{"formula": "La2ZrO5", "sg": "Cmcm", "case": "neutral O vacancy (next to 3 La and 1 Zr), 32-atom cell", "xc": "HSEsol", "calculated maximum gap around the Fermi energy [eV]": 3.658, "calculated highest occupied to lowest unoccupied eigenvalue gap [eV]": 1.411}
{"formula": "rhombohedral C2NbV2", "sg": "R-3m", "xc": "rev-vdW-DF2", "density of states within about 0.4 eV of the Fermi energy [states/eV per atom]": 0.553}
{"formula": "tetragonal Pd12TaY3", "sg": "P4/mmm", "case": "neutral Pd monovacancy (V_{Pd}) (site 3 of 5), 32-atom supercell", "xc": "r2SCAN meta-GGA", "density of states within about 0.4 eV of the Fermi energy [states/eV per atom]": 0.240}
{"formula": "PbCd2SeTe2", "sg": "Cm", "case": "(010) surface, 11.3 Å film", "xc": "HSE06 hybrid DFT", "surface energy [J/m^2]": 0.20}
{"formula": "rhombohedral Al3As2B2P3", "sg": "R3m", "case": "neutral Al-on-B antisite defect (Al_{B}) (next to 1 P), 70-atom simulation cell, with respect to the elemental phases", "xc": "DFT-LDA", "remark": "doubtful: it includes the strain energy of another functional's geometry", "E_form [eV]": -1.40}
{"formula": "(001) cubic F6NaRe surface", "sg": "Fm-3m", "case": "thickness t = 8.4 Å", "xc": "r2SCAN meta-GGA", "⟨d_NN⟩ [angstrom]": 1.931, "slab thickness between the outermost nuclei [angstrom]": 8.073, "shortest nearest-neighbor distance [angstrom]": 1.844}
{"formula": "orthorhombic BaBi2O5Sr", "sg": "Pnma", "xc": "r2SCAN meta-GGA", "Ba–neighbour distance averaged over the 6 closest atoms [angstrom]": 2.736}
{"formula": "(100) tetragonal MoTa3 surface", "sg": "I4/mmm", "case": "thickness t = 9.2 Å", "xc": "GGA-PBEsol", "density of states within about 0.2 eV of the Fermi energy [states/eV per atom]": 1.078}
{"formula": "Rb2GeClI2Br", "sg": "Immm", "xc": "vdW-DF2", "Debye temperature (elastic) [K]": 135.0}
{"formula": "(110) tetragonal Cu4MnSc5 surface", "sg": "P4/mmm", "case": "thickness t = 4.5 Å", "xc": "r2SCAN meta-GGA", "⟨d_NN⟩ [angstrom]": 2.592, "slab thickness between the outermost nuclei [angstrom]": 2.475, "shortest nearest-neighbor distance [angstrom]": 2.574}
{"formula": "brownmillerite-type Al2Ca2O5", "case": "Na-on-Al substitution (Na_{Al}) (4-fold site), 1 out of 8", "xc": "r2SCAN meta-GGA", "remark": "doubtful: the moment doesn't fit the electron count, so bands are partly filled on this k-mesh", "total spin moment m_s of the cell [Bohr magnetons]": 1.778, "largest on-site spin moment [Bohr magnetons]": 0.450}
{"formula": "trigonal Nb2Se3", "sg": "P3m1", "case": "nanosheet, 3-layer", "xc": "rMS-RPBEl", "remark": "doubtful", "work function [eV]": 5.04}
{"formula": "monoclinic Se8SnTaZr2", "sg": "Pm", "case": "nanosheet, 2-layer", "xc": "r2SCAN+D3(BJ)-ATM", "cleaving energy [J/m^2]": 0.30}
{"formula": "orthorhombic Ca3N3Ta", "sg": "Cmcm", "case": "neutral Ca monovacancy (V_{Ca}) (4-fold site), 28-atom supercell", "xc": "HSE06 hybrid DFT", "calculated maximum gap around the Fermi energy [eV]": 0.998, "calculated highest occupied to lowest unoccupied eigenvalue gap [eV]": 0.998}
{"formula": "rhombohedral LaScSe2", "sg": "R-3m", "xc": "r2SCAN+D3(BJ)+SOC", "density of states within about 0.2 eV of the Fermi energy [states/eV per atom]": 0.579, "mean Fermi speed [10⁵ m/s]": 5.465}
{"formula": "Zr4Cu3AuAlGa3", "sg": "R3m", "xc": "GGA-PBEsol", "density of states within about 0.4 eV of the Fermi energy [states/eV per atom]": 0.213, "polycrystalline shear modulus in the Voigt-Reuss-Hill approximation [GPa]": 59.74, "modulus of elasticity (Hill average) [GPa]": 154.5, "ω_max(Γ) of the simulation cell [cm⁻¹]": 320.1, "mixing enthalpy with respect to P-43m Zr4Au4AlGa3 and P-43m Zr4Cu4AlGa3 [meV per atom]": 11.47, "ν_VRH": 0.293}